Computed values

With rev-vdW-DF2, we obtain for the band of the O-H stretch of OH bonded to Mg and Si (one mode per cell) at the reacting site after the step O-SiMe3* + MgCp2 → O-Mg(C5H5)* + Si(C5H5)Me3 (earlier: SiMe3(NMe2) binds at O-H and loses NMe2 as HNMe2) on alpha-cristobalite SiO2 (101) surface carrying 4.9 × 10¹⁴ single silanols/cm² (cell area 1.6 nm²) (remark: the product may have lower forms) a mean length of the stretching bonds of 0.976 Å.